{"compound": "Li_Ru substitutional defect in amorphous Ru50Zr50", "system": "averaged over sites", "method": "r2SCAN", "remark": "a learned potential made the glass", "Bader charge of Li [e]": 0.82, "Bader volume of Li [Å³]": 3.2, "magnetic moment of Li [μB]": 0, "distance from Li to its nearest atom [Å]": 2.65}
{"compound": "NbSi2", "space_group": "P6222", "system": "lithium diffusion by exchange with a vacancy, on the Si sublattice, in a pair with one Si vacancy", "method": "r2SCAN", "Bader charge of Li (in the lowest state) [e]": 0.83, "magnetic moment of Li (in the lowest state) [μB]": 0, "relaxation volume (in the lowest state) [Å³]": 1.1, "shortest Li-Si distance (in the lowest state) [Å]": 2.65, "shortest Li-Nb distance (in the lowest state) [Å]": 2.66}
{"compound": "added Li atom in a-TaC", "system": "relaxed from the largest voids, site-averaged", "method": "r2SCAN", "remark": "a learned potential made the glass", "Bader charge of Li (at the easiest hop's saddle) [e]": 0.82, "Bader volume of Li (at the easiest hop's saddle) [Å³]": 2.8, "magnetic moment of Li (at the easiest hop's saddle) [μB]": 0, "distance from Li to its nearest atom (at the easiest hop's saddle) [Å]": 1.97}